{"formula": "Ag7Cu", "sg": "P4/mmm", "xc": "GFN1-xTB (tight binding)", "elastic constant C44 [GPa]": 33.18, "Poisson's ratio (Hill average)": 0.405, "longitudinal speed of sound in a polycrystal [km/s]": 3.868, "transverse speed of sound in a polycrystal [km/s]": 1.543, "elastic Debye temperature [K]": 197.7}
{"formula": "BaVO2H", "sg": "P4/mmm, tetragonal", "xc": "MACE-MPA-0 (machine-learned potential)", "elastic constant C44 [GPa]": 53.94, "Poisson's ratio (Hill average)": 0.275, "longitudinal speed of sound in a polycrystal [km/s]": 5.456, "transverse speed of sound in a polycrystal [km/s]": 3.039, "elastic Debye temperature [K]": 426.0}